DFT results

| crystal | symmetry | case | functional | remark | result |
|---|---|---|---|---|---|
| WC-type niobium nitride | - | under +3.6% shear between [11-20] and [0001] | GGA-PBEsol | - | lowest q = 0 optical phonon frequency ν_opt (minus sign if imaginary) 487.8 cm-1 |
| ZrNiZnAl | P-6m2 | - | r2SCAN+rVV10 | - | volume 15 Å³/atom |
| InAl4P2As3 | R3m | - | GGA-PBEsol | - | effective mass of electrons 0.33 m0 |
| PdPt2Sb2 | R-3m | - | r2SCAN+SOC | - | electronic DOS in a window of about ±0.2 eV centered on the Fermi energy 0.366 states/eV per atom |
| Hf2InS | R3m | - | GGA-PBEsol | - | electronic DOS in a window of about ±0.2 eV centered on the Fermi energy 0.460 states/eV per atom; Fermi-surface average of vF 4.583 10⁵ m/s; Hill-averaged shear modulus GH 50.19 GPa; aggregate Young's modulus Y (VRH) 132.2 GPa; elastic tensor component C11 166.6 GPa; elastic tensor component C12 76.54 GPa |
| ordered Na1.5Li0.5Se | P-4m2 | - | SevenNet-l3i5+D3(BJ) (machine-learned potential) | - | elastic tensor component C44 12.77 GPa; Poisson's ratio (Hill) 0.279; longitudinal wave velocity of the polycrystalline aggregate 4.102 km/s; transverse elastic wave velocity in the polycrystal 2.273 km/s; Debye temperature from elastic constants 263.9 K |
| MoRuHg | I4mm | constrained to the MoRuAu lattice | HSE | - | electronic DOS in a window of about ±0.2 eV centered on the Fermi energy 0.359 states/eV per atom; Fermi-surface average of vF 4.908 10⁵ m/s |
| La2NiC2 | I4/mmm | - | HSE | without LO-TO splitting | ω_max(Γ) 685 cm-1 |